DFT results

formula  space group  method  remark  energy of mixing from SrNiO3 and SrMnO3 in the Pm-3m structure [meV/atom]
Sr3Mn2NiO9  P-3m1, no. 164  hybrid DFT (HSE06)  doubtful: it includes the strain energy of another functional's geometry  12.09